We ran rSCAN on Ag4FCl3 (space group P4/mmm) (+1% biaxial strain in the (110) plane) and found that its effective mass of electrons is 0.31 m0. When cubic lead zirconate (space group Pm-3m) is calculated with PBE, the effective mass of electrons is 0.28 m0. When Bi4 Sn1 Te7 (space group P-3m1) ((0001) in-plane biaxial strain of +2.4%) is calculated with vdW-DF-C09 (remark: doubtful: the gap is so narrow that the bands may be inverted), the effective mass of electrons is 0.11 m0. We ran r²SCAN on Ba3SnTi2O9 (space group P4/mmm) and found that its effective mass of electrons is 0.70 m0. When titanium orthosilicate (space group Cmmm) is calculated with LDA, the effective mass of electrons is 0.80 m0. We ran PBE on In1 O3 Sc1 (space group R3) and found that its effective mass of electrons is 0.42 m0. We ran PBE+D3(BJ) on a two-dimensional (2D) nanosheet of Ge1 S2 Se2 Sn1 (-1.2% equibiaxial in-plane strain) (remark: doubtful: the gap is so narrow that the bands may be inverted) and found that its effective mass of electrons is 0.33 m0. When α-titanium nitride bromide (space group Pmmn) ((001) in-plane biaxial strain of -1.5%) is calculated with PBE+D3(BJ) (remark: doubtful), the effective mass of electrons is 0.33 m0. When ordered Ga0.75Al0.25P (space group R3m) (at a pressure of 4.5 GPa) is calculated with PBE, the effective mass of electrons is 0.40 m0. When magnesium telluride (space group P63mc) is calculated with LAK, the effective mass of electrons is 0.20 m0. We ran PBEsol on Hf1 In2 Mg1 O6 (space group P-3m1) (+2.25% [11-20] uniaxial strain) and found that its effective mass of electrons is 0.30 m0. When O5 Sn1 W1 (space group Pmn21) is calculated with PBEsol, the effective mass of electrons is 0.64 m0. When Br2 Cs4 F1 H1 (space group Cmmm) (under biaxial strain of -3.6% in the (010) plane, other dimensions fixed) is calculated with PBE, the effective mass of electrons is 0.69 m0. We ran PBEsol on As1 Nb1 O4 (space group Pna21) (+1.6% [001] uniaxial strain) (remark: doubtful) and found that its effective mass of electrons is 2.57 m0. When Al2 La1 Lu1 O6 (space group R32) is calculated with revPBE, the effective mass of electrons is 1.99 m0. When Ba1 Pb3 S2 Se2 (space group R-3m) is calculated with PBEsol, the effective mass of electrons is 0.19 m0. We ran r²SCAN+rVV10 on O3 Pb2 S1 Sr2 (space group Fmm2) and found that its effective mass of electrons is 0.35 m0. We ran PBEsol on Na2 Nb1 O6 Ta1 (space group R3) (sheared by +1.5% between the [1-100] and [0001] axes) (remark: doubtful: the k-points may have missed a band edge, or a crossing of bands) and found that its effective mass of electrons is 2.76 m0. When Cd1 S6 Sn5 (space group Pm) is calculated with rVV10 (remark: doubtful), the effective mass of electrons is 0.34 m0. We ran TPSS on As1 O3 Tl3 (space group R3m) and found that its effective mass of electrons is 0.57 m0. When Mg3ZnTe4 (space group P-43m) (+1% biaxial strain in the (111) plane) is calculated with PBE, the effective mass of electrons is 0.15 m0. When ordered Ge1.5Si1.5N4 (space group Pm) is calculated with mBJ, the effective mass of electrons is 0.40 m0. We ran SCAN on ordered In0.5Al0.5N (space group P-6m2) (at a pressure of 8 GPa) and found that its effective mass of electrons is 0.18 m0. When Mo1 S4 Se4 W3 (space group P3m1) (under biaxial strain of -3% in the (0001) plane, other dimensions fixed) is calculated with GLLB-SC, the effective mass of electrons is 0.44 m0.